CsIn3O5 in Pnma was studied in DFT-r2SCAN, where its average volume per atom equals 15.7 A^3/atom.

Within r²SCAN+U, Li2PbVCl6 in R3 is found to have an average volume per atom of 22.7 A^3/atom.

Within r²SCAN+U+rVV10, V3K6Cl14 in #143 is found to have an average volume per atom of 27.6 A^3/atom.

Within DFT-r2SCAN, AgPt2Ca2 in #71 is found to have an average volume per atom of 21.6 A^3/atom.

Within DFT-r2SCAN, Nb8O56P15 in #1 is found to have an average volume per atom of 13.6 A^3/atom.

Within DFT-r2SCAN, Au4Cu7Ge in #2 is found to have an average volume per atom of 14.4 A^3/atom.

Within DFT-r2SCAN, Pt2Y4O in #11 is found to have an average volume per atom of 23.4 A^3/atom.

Within DFT-r2SCAN, V6Cr5Rh in Immm is found to have an average volume per atom of 12.8 A^3/atom.

Within DFT-r2SCAN, MgCa4Sr4 in #139 is found to have an average volume per atom of 45.8 A^3/atom.

Cu2PdF8 in C2/m was studied in r²SCAN+U+rVV10, where its average volume per atom equals 12.0 A^3/atom.

Within DFT-r2SCAN, NiLa4B14 in #128 is found to have an average volume per atom of 11.7 A^3/atom.

Within r²SCAN+rVV10, Cs3Sc2PuTe6 in C2/m is found to have an average volume per atom of 37.2 A^3/atom.